{"compound": "Al_2/1T-HfS2 (monolayer)", "system": "lowest flat-lying form", "method": "r²SCAN+rVV10", "minimum intra-cluster Al-Al bond length [angstrom]": 3.41, "minimum distance to surface S atoms [angstrom]": 2.58, "total Bader charge of the cluster [e]": 1.88, "ms of the cluster (Hirshfeld, net) [μ_B]": 0.0, "adhesion energy of the cluster to the support, without cluster relaxation energy (positive = attractive) [eV]": 3.40}
{"compound": "clean RuO2(110) surface with an adsorbed Al_3 cluster", "system": "lowest flat-lying form", "method": "DFT-PBEsol", "remark": "the slab's magnetism may be an artefact", "minimum intra-cluster Al-Al bond length [angstrom]": 2.80, "minimum distance to surface O atoms [angstrom]": 1.76, "total Bader charge of the cluster [e]": 4.99, "ms of the cluster (Hirshfeld, net) [μ_B]": 0.0, "adhesion energy of the cluster to the support, without cluster relaxation energy (positive = attractive) [eV]": 10.57}